DFT results

* CsRuV2O8 (cesium ruthenium vanadium oxide) [C2/m]: r2SCAN electron effective mass m* 2.00 m₀
* Mn2ZrS4 [P4122]: r2SCAN electron effective mass m* 0.42 m₀
* Ac2PH2Br [P-3m1]: r2SCAN electron effective mass m* 0.41 m₀
* La2FeN3 (lanthanum iron nitride) [Immm]: r2SCAN electron effective mass m* 0.49 m₀
* Rb-Ca-Eu-Bi compound Rb2CaEuBi2 [P-4m2]: r²SCAN+rVV10 electron effective mass m* 0.30 m₀
* C2H10N2O12S4Zn3 [C2/c]: r²SCAN+rVV10 electron effective mass m* 3.50 m₀
* LiAgFeBr5 (lithium silver iron bromide) [C2/c]: r²SCAN+U+rVV10 electron effective mass m* 24.00 m₀
* calcium diazenide (CaN2) [I4/mmm]: HSE06 electron effective mass m* 0.41 m₀